DFT-HSE06 gives migration of the Si_In–V_In pair in cubic indium oxide (path: the lowest for long-range travel, charge -2) (remark: a rival form or path lies close; not checked against measurements) a pressure derivative of the migration barrier, dE_m/dP of -10.8 Å3, a biaxial strain sensitivity of the activation energy for migration, (001) plane, tension positive, signed minimum over orientations of -2 meV/%, a biaxial strain sensitivity of the activation energy for migration, (001) plane, tension positive, signed maximum over orientations of 250 meV/%, a minimum strain derivative of the migration barrier over orientations, uniaxial stress along [110] (tensile strain positive) of -12 meV/% and a max. dE_m/dε over orientations (uniaxial stress ∥ [110], tensile ε > 0) of 102 meV/%.
DFT-HSE06 gives Cd on Si's site in zinc-blende SiGe (F-43m) (an ordered alloy, in its lowest form at each charge) (remark: not checked against measurements) a relaxation volume of the defect with charge -1, electron chemical potential at the VBM of 11.7 Å3, a relaxation volume at charge -1, Fermi level at the bottom of the conduction band of 14.5 Å3, a dE_f/dε_∥ ((001) biaxial strain, tension positive, charge state -1, EF = E_VBM) of -80 meV/%, a dE_f/dε for uniaxial stress ∥ [110] (ε > 0 in tension, q = -1, EF = E_VBM, min. over orientations) of -64 meV/% and a maximum strain derivative of the defect formation energy over orientations, uniaxial tension along [110], charge state -1, Fermi level at the VBM of -13 meV/%.
rev-vdW-DF2 predicts that a pseudomorphic Zn overlayer on Fe(100) (remark: the same calculation in r2SCAN+rVV10 missed its lab check on wetting) has a formation energy per atom of monolayer 1 relative to the unstrained bulk metal (negative = wetting) of -0.82 eV, an energy change per atom on transferring metal from its unstrained bulk to monolayer 2 of 0.03 eV, an energy change per atom on transferring metal from its unstrained bulk to monolayer 3 of 0.06 eV, a Δγ for the first monolayer, bulk-metal reference of -1.66 J/m^2 and an Eb per atom at 1 ML vs. free atoms (positive = bound) of 1.92 eV.
LAK on r2SCAN geometries predicts that an O atom (of a hydroxyl; neighbours Ga at 2.00 Å (which has 5 O), Zn at 2.04 Å (5 O), In at 2.31 Å (5 O); H at 0.972 Å; 0.97 Å from the defect) at interstitial H (charge -1; as a hydroxyl; nearest metals Ga at 2.3 Å, Ga at 2.4 Å, Zn at 2.4 Å, In at 2.6 Å and Zn at 2.7 Å) in amorphous InGaZnO4 (remark: such values missed their lab check; a learned potential made the glass; it may ionize in a larger cell; metals trap two of the electrons, and in HSE06 such forms are almost never as stable as charge +1; includes a lasting rearrangement of the glass) has a C_Q(¹⁷O) of -6.97 MHz and an EFG asymmetry parameter η of 0.28.
HISS predicts that an O vacancy near the interface of amorphous HfO2 on amorphous InGaZnO4 (0.8 Å into the amorphous HfO2 from interface 1, at a site bonded to 1 Ga + 2 Hf + 1 Zn, Fermi level at the VBM of amorphous InGaZnO4, against O2 molecules) (remark: one site in one model; includes a wider rearrangement of the stack; not converged with the cell's size; not checked against measurements) has an E_f (q = +1) of 0.10 eV and an E_f (q = 0) of 4.13 eV.
ωB97M-V//ωB97X-D3(BJ) predicts that the dissociation of an isolated PO₂(OH) molecule into PO(OH) and O⁻ upon capture of a free electron (remark: not checked against measurements) has a thermochemical onset at 0 K of 3.38 eV.
rev-vdW-DF2 predicts that the reaction Ir(CH3CH(CH2)CH3)(CO)3* → Ir(CH3C(CH2)CH3)(CO)3* + H* on Al/Ir-terminated IrAl(110) (remark: this method missed its lab check; further bonds break past the saddle) has a barrier height from the adsorbed reactant to the transition state of 0.62 eV.
transition-state theory with Eckart tunneling on PBE0-D3(BJ)//ωB97X-D3(BJ) gives the ligand redistribution Rh(CH₂CHCH₂)₃(g) + SiH₂I₂(g) → Rh(CH₂CHCH₂)₂I(g) + SiH₂ICH₂CHCH₂(g) (remark: not checked against measurements) a log₁₀[k∞(100 °C)/(cm³ molec⁻¹ s⁻¹)] of -18.8, a log₁₀[k∞(200 °C)/(cm³ molec⁻¹ s⁻¹)] of -18.3, a log₁₀[k∞(300 °C)/(cm³ molec⁻¹ s⁻¹)] of -17.9 and a log₁₀[k∞(400 °C)/(cm³ molec⁻¹ s⁻¹)] of -17.6.
transition-state theory on HSE06-D3(BJ)//r2SCAN+rVV10 gives the reaction O-[C3H9Si]* + AlMe3 → O-AlMe2* + [C3H9Si]Me (AlMe3 = trimethylaluminium) at a full inhibitor layer of (dimethylamino)trimethylsilane (bound by SiMe3(NMe2) + H* → SiC3H9* + C2H7N; 2.7 per nm²) on amorphous Al2O3 with 7.2 OH per nm² (1.11 nm² cell, gas at 10 Pa) (remark: not checked against measurements; one patch of a glass that a learned potential made; the slab has a lower form; with estimated vibrations) a log10 of the rate constant from the adsorbed state in s⁻¹ at 250 °C of -0.8.
transition-state theory on ωB97M-V//r2SCAN+rVV10 gives the reaction O-MoOCl3* + H2S → O-MoOCl2(SH)* + HCl (co-reactant's ligand exchange; following O-H* + MoOCl4 → O-MoOCl3* + HCl; the grafted Mo is bonded to one O of the surface) on α-cristobalite SiO₂(101) surface with a single-silanol density of 4.9 nm⁻² (1.63 nm² cell) (remark: r2SCAN+rVV10 missed its lab check on barriers; the products lie above the transition state) a lg(r/s⁻¹) per free surface site, gas → TS, 1 Torr, 100 °C of -2.2, a lg(r/s⁻¹) per free surface site, gas → TS, 1 Torr, 200 °C of -1.4, a lg(r/s⁻¹) per free surface site, gas → TS, 1 Torr, 300 °C of -0.9, a lg(r/s⁻¹) per free surface site, gas → TS, 1 Torr, 400 °C of -0.5, a common logarithm of the rate constant in s⁻¹ for the adsorbed reactant to cross the barrier at 100 °C of 3.9 and a common logarithm of the rate constant in s⁻¹ for the adsorbed reactant to cross the barrier at 200 °C of 5.6.
r2SCAN-D4/SMD//B3LYP-D4 gives the aqueous cleavage of the Si-O bond of Si(OH)3-OB(OH)3⁻ (a cluster model of borosilicate glass) by water (3 further explicit waters, in pure water, associative path) (remark: this method missed its lab check) a free energy of the pre-reaction complex with respect to the isolated reactants at 25 °C of -11.5 kJ mol⁻¹, a free energy of intermediate 1 (adduct) at 25 °C with respect to the separated reactants of 60.5 kJ mol⁻¹, a TS2 free energy vs. free reactants (2 H transfers, 25 °C) of 80.4 kJ mol⁻¹, a relative free energy at 25 °C of the adduct formed as the second intermediate, with the sum of the isolated reactants set to zero of 41.7 kJ mol⁻¹, a Gibbs free energy of TS3 (Si-O bond cleavage) relative to the separated reactants at 25 °C of 45.2 kJ mol⁻¹ and a ΔG(separated reactants → product complex) at 25 °C of -6.8 kJ mol⁻¹.
LC-ωPBE-D3(BJ)/SMD//B3LYP-D4 with no outer waters gives the substitution equilibrium [TiO(OH)₄]²⁻ + C₆H₆O₂ ⇄ [TiO(C₆H₄O₂)(OH)₂]²⁻ + 2 H₂O in aqueous medium (ligand, in any protonation state: catecholate) (remark: not checked against measurements, and ωB97M-V/SMD's mean absolute error on binding constants is 8.1 log units) a log10 equilibrium constant (25 °C) of 12.9.
ωB97M-V//ωB97X-D3(BJ) gives the gas-phase dissociative electron attachment e⁻ + SnH3F → SnH3 + F⁻ (remark: not checked against measurements) a thermochemical onset at 0 K of 1.67 eV.
rev-vdW-DF2 gives C2_ads on iridium (111) a nearest surface Ir distance from adsorbate C of 2.02 angstrom and a C-C bond length of the adsorbed species of 1.40 angstrom.
HSE06 on r2SCAN geometries predicts that an In atom (bonded to 6 O; 3.43 Å from the defect) at an O vacancy (charge +2; the missing O was bonded to 3 In; nearest metals In at 1.9 Å, In at 2.1 Å, In at 2.6 Å, Zn at 2.9 Å and Zn at 3.3 Å) in amorphous In-Zn-O with In:Zn = 1:1 (remark: such values missed their lab check, which had only other elements; a learned potential made the glass) has an indium-115 quadrupolar coupling C_Q of 201 MHz.
RPBE//rev-vdW-DF2 predicts that the reaction Mo(PhMe)* → Mo* + PhMe* on Mo(110) (remark: this method puts whole depositions too far uphill) has a reaction energy E_rxn, non-interacting separate adsorbates of -0.22 eV.